Computed values

According to r2SCAN+rVV10, the reaction MoO2Br* + H2 → MoHO2* + HBr on non-crystalline Al₂O₃ with 7.2 OH nm⁻², on which O-H* + MoO₂Br₂ → O-MoO₂Br* + HBr has taken place (A = 1.11 nm² per cell) (remark: one patch of a glass that a learned potential made; the slab has a lower form) has a dTS(H–Br) of the bond formed in the reaction of 1.66 angstrom, a dTS(Mo–H) of the bond formed in the reaction of 1.83 angstrom, a transition-state distance of the cleaved H-H bond of 1.05 angstrom, a dTS(Mo–Br) of the bond cleaved in the reaction of 2.97 angstrom, a lower bound on the imaginary frequency of the transition state of 263 cm-1 and a zero-point energy of the transition state less that of the separated reactants of 0.07 eV.